Calculations on Ge-site Al in Ti2SiGe [Pmmm] (biaxially strained by -1.2% in the ordered crystal's own (100) plane, 1 out of 8) with SevenNet-0 (machine-learned potential) yield a substitution energy of -0.61 eV.
Calculations on Sn-site Sb in SnGe4C [P3m1] (sublattice concentration 1/4) with PET-OMAD-S (machine-learned potential) yield a substitution energy of 0.19 eV.
Calculations on Ge-site N in Si4GeC3 [P-43m] (sublattice concentration 1/4) with PET-OMat-S (machine-learned potential) yield a substitution energy of -4.07 eV.
Calculations on Al-site Ge (site 2 of 3) in Ni-Al compound Ni2Al5 [R-3m] (sublattice concentration 1/20) with PET-MAD-S 1.6 (machine-learned potential) yield a substitution energy of 0.41 eV.
Calculations on Te-site As (site 3 of 5) in magnesium beryllium cadmium telluride (Mg2BeCd2Te5) [Cm] (sublattice concentration 1/15) with LAK (remark: doubtful: it includes the strain energy of another functional's geometry) yield a substitution energy of 1.84 eV.
Calculations on Mg-site Au in MgSiN2 [R-3m] (sublattice concentration 1/7) with PBE+D3 yield a substitution energy of 6.89 eV.
Calculations on P substituting for Te (site 1 of 4) in Cd5STe4 [Cm] (1 in 12) with PET-OMat-S+D3(BJ) (machine-learned potential) yield a substitution energy of 1.15 eV.
Calculations on Zr-site Sb (site 2 of 2) in Zr3SiO8 [Cmmm] (sublattice concentration 1/6) with optB88-vdW yield a substitution energy of 7.55 eV.
Calculations on Se-site P (next to 4 Zn) in Cd2Zn3Se3Te2 [Cm] (sublattice concentration 1/9) with GGA-PBEsol yield a substitution energy of 1.45 eV.
With GGA-PBEsol, we obtain for Ag-site Mn in lithium silver phosphide (Li2AgP) [P6_3/mmc] (sublattice concentration 1/6) a substitution energy of 0.77 eV.
Calculations on Nb-site Ta in niobium silicide (NbSi2) [P3_112] (sublattice concentration 1/9) with r²SCAN yield a substitution energy of 0.25 eV.
Calculations on Mg-site Bi in magnesium zinc oxide (MgZn3O4) [P3m1] (sublattice concentration 1/4) with LDA yield a substitution energy of 5.81 eV.
With optB88-vdW, we obtain for Si-site Al (next to 2 Ge, 1 Ir and 5 Ni) in IrNi3GeSi3 [Pm] (sublattice concentration 1/12) (remark: doubtful: it includes the strain energy of another functional's geometry) a substitution energy of -0.42 eV.
Calculations on S substituting for O (4-fold site) in HgZnO2 [P3m1] (1 in 18) with WC (remark: doubtful: it includes the strain energy of another functional's geometry) yield a substitution energy of 0.89 eV.
Calculations on Zr-site W in Zr2TaC2N [I4/mmm] (sublattice concentration 1/10) with AM05 (remark: doubtful: it includes the strain energy of another functional's geometry) yield a substitution energy of 2.12 eV.
Calculations on Sb-site Se (next to 1 Al and 3 In) in In2AlAsSb2 [P3m1] (sublattice concentration 1/8) with GGA-PBEsol yield a substitution energy of -0.49 eV.
With GGA-PBEsol, we obtain for Mn substituting for Re in Re2Al [I4/mmm] (1 in 18) a substitution energy of 0.19 eV.
With LDA, we obtain for Nb-site Bi in NbP2O7 [Pa-3] (sublattice concentration 1/4) (remark: doubtful: it includes the strain energy of another functional's geometry) a substitution energy of 2.24 eV.
Calculations on C substituting for N (next to 4 In, 1 Sc and 1 Y) in Y2ScInN4 [P4mm] (1 in 16) with GGA-PBEsol yield a substitution energy of 3.42 eV.
Calculations on Ti-site Ta in 1T-TiS2 (sublattice concentration 1/9) with PBE+D3(BJ) yield a substitution energy of 0.61 eV.
Calculations on Sb substituting for P in zinc-blende GaP [F-43m] (1 in 27) with GGA-PBE yield a substitution energy of 1.12 eV.
With PBE+D3(BJ), we obtain for Te-site P (next to 3 Ti) in HfTiSe2Te2 [P3m1] (sublattice concentration 1/8) a substitution energy of 0.89 eV.
Calculations on Sn-site Ga (site 2 of 3) in hafnium tin oxide (HfSn3O8) [Pmmm] (sublattice concentration 1/6) with GGA-PBE (remark: doubtful: it includes the strain energy of another functional's geometry) yield a substitution energy of 1.23 eV.
Calculations on Ti-site Hf (site 1 of 2) in titanium niobium silicide (Ti3NbSi8) [Cm] (sublattice concentration 1/6) with SevenNet-l3i5 (machine-learned potential) yield a substitution energy of 0.05 eV.